Relaxed structures from a DFT study of N on As's site at the B core of the 90° Shockley partial in BAs (F-43m)

They can include metastable forms and reference structures, such as a clean host or a free molecule. Learned potentials proposed many of the starting structures, and made any amorphous part.

The defect in the dipole's cell (As287B288N), relaxed in r2SCAN:
576
Lattice="16.5858 -16.6472 0.0114 18.557 16.6472 -0.0169 0 0 13.5337" pbc="T T T"
As 17.336 -14.203 0.022
B 19.25 -13.495 0.023
As 13.289 -11.438 0.015
As 19.159 -11.424 0.015
B 15.242 -10.733 0.017
B 21.076 -10.704 0.011
As 9.282 -8.675 0.015
As 21.045 -8.651 0.008
As 15.205 -8.65 0.012
B 17.165 -7.963 0.011
As 17.181 -5.887 0.01
As 22.99 -5.919 0.003
B 24.936 -5.264 0.02
B 7.257 -5.166 0.008
B 13.262 -5.16 0.004
B 19.146 -5.203 0.008
As 24.967 -3.212 0.03
As 7.192 -3.074 0.001
As 13.34 -3.067 0.003
As 19.225 -3.129 0.008
B 21.197 -2.451 0
B 3.215 -2.431 0.023
B 15.357 -2.408 0.006
As 15.572 -0.336 0.019
B 17.553 0.35 0.002
B 0.991 0.356 0.032
As 17.765 2.421 0.009
As 30 2.379 0.015
As 6.499 2.488 0.007
N 12.039 2.587 0.047
B 25.819 3.015 0.034
B 13.622 3.062 0.022
B 19.762 3.116 0.006
B 31.942 3.131 0.009
As 25.846 5.134 0.015
As 14.008 5.169 0.012
As 19.878 5.19 0.006
B 27.839 5.848 0.004
B 15.978 5.859 0.007
B 21.864 5.873 0.008
As 16.029 7.938 0.007
As 10.255 7.979 -0.006
As 21.901 7.96 0.006
B 12.192 8.64 0.015
B 17.977 8.643 0.003
B 23.871 8.655 0.009
As 12.184 10.677 0.031
As 17.969 10.721 0.001
As 23.858 10.752 0.002
B 14.105 11.374 -0.004
B 19.908 11.426 0
As 19.836 13.506 0
B 15.943 14.18 -0.008
B 26.908 -2.583 0.108
As 2.995 -0.339 0.065
B 6.77 0.397 0.083
B 11.663 0.906 0.264
As 27.213 -0.588 0.41
B 10.002 0.66 0.939
B 11.315 3.207 1.399
As 29.492 -0.555 1.545
As 9.377 2.575 1.475
B 10.282 -5.116 1.645
As 10.303 -2.995 1.579
B 12.37 -2.298 1.646
As 11.239 5.255 1.64
B 7.369 5.967 1.641
As 14.413 -14.212 1.71
B 16.341 -13.498 1.713
As 16.242 -11.425 1.707
As 22.047 -11.398 1.692
B 12.258 -10.778 1.706
B 18.179 -10.73 1.706
As 12.238 -8.665 1.697
As 18.141 -8.658 1.702
As 23.936 -8.651 1.679
B 8.29 -7.96 1.707
B 14.213 -7.96 1.704
B 20.084 -7.963 1.7
B 25.88 -8.008 1.695
As 25.877 -5.98 1.707
As 14.229 -5.863 1.702
As 20.098 -5.899 1.7
As 8.291 -5.833 1.694
B 16.214 -5.19 1.703
B 22.048 -5.221 1.696
As 22.113 -3.154 1.697
As 4.244 -3.103 1.716
As 16.294 -3.11 1.705
B 29.703 -2.581 1.696
B 24.065 -2.495 1.714
B 6.2 -2.364 1.726
B 18.285 -2.427 1.699
As 18.477 -0.354 1.69
As 24.236 -0.41 1.682
As 12.725 -0.199 1.721
B 20.478 0.34 1.666
B 33.234 0.349 1.684
B 14.697 0.367 1.725
As 14.802 2.432 1.672
As 20.728 2.409 1.688
As 3.65 2.454 1.708
B 28.873 2.985 1.704
B 16.798 3.125 1.672
B 22.769 3.074 1.691
B 5.527 3.194 1.687
As 28.828 5.123 1.694
As 16.944 5.189 1.694
As 22.852 5.166 1.696
B 24.855 5.834 1.716
B 13.141 5.945 1.694
B 18.911 5.885 1.694
As 13.159 7.974 1.704
As 18.956 7.961 1.695
As 24.875 7.956 1.701
B 15.086 8.655 1.697
B 20.917 8.659 1.694
As 15.073 10.709 1.696
As 20.907 10.743 1.694
B 16.992 11.417 1.692
B 22.862 11.456 1.694
As 16.921 13.486 1.686
B 18.831 14.2 1.69
As 18.621 16.292 1.697
B 27.806 -5.321 1.755
As 27.801 -3.293 1.799
B 3.972 0.376 1.767
As 26.736 2.314 1.775
As 6.043 -0.266 1.866
B 26.192 0.283 1.937
As 9.872 -0.203 3.001
B 8.396 3.282 3.23
B 9.412 -2.275 3.275
As 32.282 -0.383 3.343
B 23.301 0.302 3.344
B 30.238 0.311 3.317
As 12.031 2.483 3.301
As 8.343 5.295 3.307
B 10.273 5.92 3.348
As 17.34 -14.202 3.405
B 19.251 -13.491 3.407
As 13.285 -11.445 3.396
As 19.159 -11.425 3.398
B 15.24 -10.739 3.397
B 21.079 -10.722 3.391
As 9.279 -8.678 3.396
As 15.205 -8.655 3.393
As 21.043 -8.666 3.39
B 17.165 -7.967 3.393
B 22.975 -7.984 3.377
B 11.251 -7.946 3.384
As 17.182 -5.891 3.392
As 22.976 -5.945 3.387
As 11.257 -5.824 3.363
B 24.918 -5.322 3.392
B 19.145 -5.203 3.391
B 7.31 -5.105 3.395
B 13.247 -5.134 3.385
As 24.93 -3.302 3.398
As 30.642 -3.21 3.407
As 19.223 -3.131 3.388
As 7.301 -2.965 3.388
As 13.299 -3.025 3.387
B 3.199 -2.433 3.4
B 15.338 -2.399 3.398
B 21.187 -2.447 3.385
As 21.347 -0.372 3.37
As 2.977 -0.34 3.414
As 15.551 -0.331 3.436
B 1 0.358 3.39
B 11.809 0.413 3.432
B 17.555 0.352 3.405
As 17.755 2.423 3.376
As 23.707 2.362 3.413
As 29.969 2.386 3.377
As 6.502 2.556 3.378
B 13.969 3.137 3.394
B 19.762 3.114 3.375
B 31.93 3.12 3.378
As 25.84 5.129 3.433
As 14.059 5.205 3.385
As 19.881 5.192 3.383
B 27.838 5.841 3.394
B 16.004 5.888 3.388
B 21.87 5.876 3.385
As 10.267 7.962 3.37
As 16.044 7.952 3.387
As 21.909 7.97 3.384
B 12.198 8.634 3.399
B 17.985 8.653 3.387
B 23.887 8.674 3.388
As 12.19 10.666 3.421
As 17.971 10.725 3.384
As 23.886 10.787 3.382
B 14.102 11.381 3.395
B 19.907 11.427 3.383
As 19.83 13.502 3.38
B 15.94 14.18 3.376
B 26.827 -2.595 3.507
B 25.809 3.009 3.476
B 6.937 0.559 3.689
As 26.514 -0.593 3.81
B 8.584 0.56 4.39
As 24.223 -0.568 4.93
As 9.202 2.522 4.922
As 10.293 -2.991 5.031
B 33.225 0.348 5.047
B 11.133 3.178 5.027
B 7.383 5.949 5.028
As 14.4 -14.215 5.09
B 16.335 -13.504 5.096
As 16.238 -11.429 5.092
As 22.05 -11.392 5.088
B 12.282 -10.745 5.087
B 18.177 -10.735 5.091
As 18.137 -8.664 5.087
As 23.944 -8.659 5.063
As 12.252 -8.648 5.076
B 8.287 -7.964 5.088
B 20.079 -7.974 5.083
B 25.885 -8.009 5.079
B 14.22 -7.949 5.08
As 25.881 -5.972 5.092
As 14.235 -5.857 5.075
As 20.089 -5.913 5.083
As 8.29 -5.84 5.082
B 27.811 -5.309 5.123
B 16.219 -5.189 5.082
B 22.034 -5.245 5.078
B 10.274 -5.115 5.06
As 22.082 -3.195 5.078
As 4.226 -3.12 5.083
As 16.302 -3.113 5.082
B 24.023 -2.583 5.075
B 29.662 -2.507 5.087
B 6.162 -2.366 5.079
B 18.291 -2.424 5.08
B 12.338 -2.333 5.114
As 29.481 -0.412 5.055
As 18.489 -0.349 5.088
B 20.468 0.346 5.069
B 3.854 0.372 5.119
B 14.579 0.373 5.143
As 14.876 2.44 5.092
As 20.711 2.417 5.077
As 3.656 2.461 5.084
B 16.846 3.12 5.082
B 22.735 3.097 5.08
B 28.953 3.089 5.096
B 5.548 3.212 5.083
As 11.181 5.227 5.058
As 16.956 5.194 5.08
As 22.84 5.18 5.082
As 28.878 5.177 5.082
B 13.122 5.897 5.08
B 18.92 5.885 5.078
B 24.84 5.857 5.099
As 13.148 7.947 5.088
As 18.961 7.962 5.077
As 24.869 7.966 5.085
B 15.084 8.636 5.079
B 20.919 8.655 5.077
As 15.074 10.691 5.078
As 20.905 10.738 5.074
B 16.992 11.416 5.075
B 22.856 11.444 5.073
As 16.925 13.489 5.07
B 18.839 14.201 5.072
As 18.636 16.293 5.061
As 27.799 -3.277 5.159
As 5.807 -0.284 5.17
As 12.501 -0.247 5.233
As 26.984 2.348 5.165
B 27.529 0.306 5.326
As 8.686 -0.264 6.4
As 11.271 -5.847 6.746
B 9.138 -2.324 6.66
As 21.424 -0.378 6.728
As 32.359 -0.375 6.749
B 23.477 0.304 6.7
B 30.415 0.306 6.716
As 23.74 2.372 6.745
B 8.363 3.254 6.664
As 8.331 5.278 6.718
As 17.343 -14.202 6.79
B 19.262 -13.495 6.791
As 13.289 -11.437 6.782
As 19.164 -11.424 6.783
B 15.242 -10.731 6.783
B 21.084 -10.708 6.779
As 9.281 -8.675 6.782
As 21.049 -8.654 6.775
As 15.204 -8.646 6.778
B 11.255 -7.957 6.765
B 17.164 -7.963 6.778
B 22.988 -7.972 6.761
As 17.179 -5.886 6.777
As 22.992 -5.923 6.771
B 24.94 -5.276 6.786
B 7.257 -5.167 6.774
B 13.263 -5.165 6.771
B 19.144 -5.201 6.774
As 24.968 -3.219 6.796
As 30.644 -3.226 6.762
As 7.193 -3.075 6.766
As 13.341 -3.079 6.771
As 19.222 -3.127 6.774
B 3.218 -2.428 6.79
B 15.356 -2.412 6.773
B 21.195 -2.449 6.766
As 2.998 -0.336 6.832
As 15.575 -0.339 6.786
B 0.994 0.356 6.799
B 6.754 0.393 6.841
B 17.557 0.352 6.769
As 17.783 2.423 6.776
As 30 2.378 6.782
As 6.508 2.486 6.773
As 12.068 2.555 6.795
B 25.816 3.015 6.801
B 19.77 3.117 6.773
B 31.942 3.131 6.776
B 13.999 3.177 6.778
As 25.844 5.134 6.782
As 14.074 5.226 6.777
As 19.881 5.192 6.773
B 27.838 5.848 6.77
B 10.257 5.936 6.754
B 16.016 5.902 6.773
B 21.865 5.874 6.775
As 10.258 7.966 6.761
As 16.051 7.962 6.773
As 21.902 7.961 6.772
B 12.194 8.633 6.782
B 17.991 8.659 6.77
B 23.872 8.655 6.776
As 12.185 10.672 6.799
As 17.976 10.731 6.768
As 23.859 10.753 6.769
B 14.105 11.372 6.763
B 19.914 11.433 6.767
As 19.84 13.51 6.767
B 15.943 14.179 6.76
B 26.908 -2.586 6.875
B 11.61 0.575 7.056
As 27.212 -0.59 7.177
B 9.961 0.564 7.758
As 29.491 -0.556 8.312
As 9.341 2.535 8.303
As 23.941 -8.66 8.45
B 10.281 -5.119 8.413
As 10.306 -3.001 8.353
B 12.387 -2.342 8.445
As 24.235 -0.411 8.447
B 20.478 0.341 8.435
B 7.378 5.956 8.417
As 14.415 -14.211 8.476
B 16.343 -13.498 8.479
As 16.243 -11.424 8.473
As 22.054 -11.402 8.464
B 12.258 -10.777 8.472
B 18.18 -10.73 8.472
As 12.237 -8.664 8.464
As 18.142 -8.658 8.468
B 8.289 -7.961 8.475
B 14.212 -7.959 8.473
B 20.085 -7.964 8.466
B 25.886 -8.024 8.472
As 25.88 -5.99 8.477
As 14.227 -5.861 8.473
As 20.098 -5.899 8.465
As 8.291 -5.835 8.461
B 27.807 -5.324 8.522
B 16.214 -5.19 8.471
B 22.048 -5.221 8.462
As 22.112 -3.154 8.463
As 4.247 -3.102 8.483
As 16.292 -3.11 8.474
B 29.703 -2.583 8.463
B 24.065 -2.497 8.479
B 6.204 -2.364 8.495
B 18.283 -2.425 8.467
As 18.477 -0.351 8.459
As 12.733 -0.273 8.525
B 33.235 0.349 8.451
B 3.976 0.376 8.537
B 14.698 0.366 8.488
As 26.734 2.314 8.541
As 14.892 2.439 8.471
As 20.723 2.41 8.463
As 3.663 2.455 8.48
B 28.872 2.985 8.47
B 16.85 3.125 8.47
B 22.765 3.075 8.462
B 5.548 3.191 8.466
B 11.182 3.304 8.491
As 28.828 5.123 8.461
As 16.957 5.196 8.467
As 22.85 5.166 8.464
As 11.209 5.301 8.469
B 24.854 5.833 8.483
B 13.143 5.932 8.47
B 18.919 5.89 8.465
As 13.16 7.968 8.474
As 18.961 7.966 8.463
As 24.875 7.955 8.469
B 15.089 8.655 8.465
B 20.92 8.662 8.462
As 15.073 10.71 8.464
As 20.909 10.746 8.461
B 16.994 11.418 8.459
B 22.864 11.457 8.461
As 16.922 13.486 8.453
B 18.832 14.2 8.457
As 18.623 16.292 8.464
As 27.801 -3.296 8.565
As 6.046 -0.266 8.636
B 26.191 0.283 8.703
As 9.86 -0.236 9.796
B 8.41 3.262 10.05
B 22.974 -7.984 10.143
As 11.257 -5.825 10.134
B 9.409 -2.294 10.056
As 21.347 -0.372 10.137
As 32.282 -0.383 10.11
B 23.301 0.302 10.11
B 30.238 0.311 10.083
As 29.968 2.386 10.142
B 31.93 3.12 10.143
As 8.348 5.284 10.092
As 23.886 10.785 10.15
As 19.831 13.502 10.147
B 15.94 14.18 10.143
As 17.341 -14.202 10.17
B 19.253 -13.491 10.174
As 13.284 -11.445 10.162
As 19.159 -11.425 10.165
B 15.24 -10.739 10.163
B 21.08 -10.723 10.159
As 9.279 -8.678 10.164
As 15.205 -8.655 10.161
As 21.043 -8.666 10.156
B 17.165 -7.967 10.16
B 11.25 -7.947 10.152
As 17.182 -5.891 10.159
As 22.975 -5.945 10.152
B 24.917 -5.321 10.157
B 19.144 -5.203 10.157
B 7.309 -5.108 10.163
B 13.249 -5.14 10.169
As 24.93 -3.302 10.163
As 30.642 -3.21 10.175
As 19.223 -3.131 10.155
As 7.3 -2.971 10.158
As 13.302 -3.034 10.181
B 3.2 -2.433 10.167
B 15.339 -2.401 10.17
B 21.187 -2.447 10.151
As 2.981 -0.341 10.184
As 15.554 -0.331 10.204
B 1.002 0.358 10.159
B 11.806 0.401 10.201
B 17.557 0.352 10.176
As 17.752 2.423 10.178
As 23.706 2.362 10.181
As 12.033 2.476 10.224
As 6.511 2.554 10.181
B 25.809 3.008 10.243
B 13.969 3.133 10.159
B 19.76 3.114 10.163
As 25.84 5.128 10.2
As 14.056 5.202 10.163
As 19.88 5.192 10.156
B 27.838 5.841 10.161
B 10.27 5.924 10.173
B 16.002 5.887 10.158
B 21.869 5.876 10.155
As 10.264 7.965 10.172
As 16.043 7.951 10.156
As 21.909 7.969 10.153
B 12.197 8.633 10.171
B 17.984 8.652 10.155
B 23.886 8.673 10.156
As 12.189 10.666 10.189
As 17.971 10.724 10.151
B 14.102 11.381 10.163
B 19.907 11.426 10.151
B 26.827 -2.595 10.273
B 6.944 0.557 10.47
As 26.514 -0.592 10.576
B 8.587 0.547 11.181
As 24.224 -0.567 11.695
As 23.94 -8.653 11.831
As 12.253 -8.649 11.844
B 20.078 -7.973 11.848
As 14.237 -5.862 11.849
As 20.088 -5.912 11.849
B 16.22 -5.19 11.85
B 22.033 -5.244 11.843
B 10.277 -5.117 11.832
As 22.082 -3.194 11.844
As 10.292 -2.994 11.81
B 24.023 -2.581 11.84
B 6.161 -2.369 11.849
B 18.293 -2.426 11.848
As 29.481 -0.411 11.822
B 20.469 0.345 11.838
B 33.225 0.348 11.813
As 9.26 2.498 11.757
As 28.879 5.177 11.849
B 18.911 5.88 11.849
B 7.377 5.956 11.797
As 18.955 7.957 11.846
B 15.08 8.634 11.847
B 20.916 8.652 11.845
As 15.073 10.69 11.846
As 20.903 10.736 11.841
B 16.991 11.414 11.842
B 22.855 11.442 11.841
As 16.925 13.488 11.837
B 18.838 14.2 11.838
As 18.635 16.292 11.827
As 14.398 -14.215 11.855
B 16.333 -13.504 11.86
As 16.237 -11.43 11.857
As 22.045 -11.391 11.859
B 12.283 -10.746 11.854
B 18.175 -10.735 11.856
As 18.136 -8.664 11.853
B 8.288 -7.964 11.856
B 14.221 -7.952 11.851
B 25.878 -7.991 11.856
As 25.876 -5.96 11.862
As 8.291 -5.84 11.851
B 27.81 -5.306 11.89
As 27.799 -3.275 11.926
As 4.225 -3.122 11.851
As 16.304 -3.113 11.851
B 29.662 -2.506 11.854
B 12.327 -2.299 11.907
As 18.49 -0.352 11.857
As 5.815 -0.287 11.946
B 3.858 0.371 11.89
B 14.577 0.371 11.902
As 26.985 2.349 11.931
As 14.777 2.431 11.898
As 20.716 2.416 11.851
As 3.648 2.46 11.855
B 16.788 3.121 11.882
B 22.739 3.096 11.851
B 28.954 3.089 11.862
B 5.533 3.212 11.86
As 11.201 5.181 11.887
As 16.94 5.187 11.854
As 22.841 5.179 11.851
B 13.115 5.902 11.856
B 24.841 5.857 11.867
As 13.145 7.948 11.857
As 24.87 7.966 11.852
As 12.509 -0.18 12.014
B 27.529 0.307 12.091
B 11.273 3.073 12.121
As 8.714 -0.26 13.175
B 9.138 -2.323 13.434
B 8.341 3.269 13.423
B 11.256 -7.958 13.533
B 22.982 -7.966 13.527
As 11.272 -5.848 13.515
As 30.644 -3.224 13.529
As 21.426 -0.38 13.495
As 32.359 -0.375 13.515
B 23.479 0.303 13.467
B 30.415 0.307 13.483
As 23.746 2.372 13.512
As 8.327 5.291 13.482
B 10.255 5.955 13.521
